Calculated properties

1. beta-Si3N4 in P63/m, interstitial Si, charge +3, spin 1/2, about Cs symmetry, nucleus: Si with 4 N at 1.64 to 1.81 Å and 2 Si at 2.44 to 2.46 Å, part of the defect, 2.46 Å from the atom with the most spin: DD-PBE0 on HSE06 geometries (remark: the isotropic part lacks core polarization) isotropic ²⁹Si hyperfine coupling a -3.53 MHz, axial ²⁹Si hyperfine coupling b (A∥ = a + 2b) 0.23 MHz
2. Si, Al_Si-C_i pair, charge 0, spin 1/2, about C2v symmetry, nucleus: Si with 3 Si at 2.33 to 2.34 Å and 1 Al at 2.35 Å, 3.51 Å from the atom with the most spin, mean of 2 alike: HSE06 (remark: the isotropic part lacks core polarization) isotropic ²⁹Si hyperfine coupling a -37.5 MHz, axial ²⁹Si hyperfine coupling b (A∥ = a + 2b) -5.07 MHz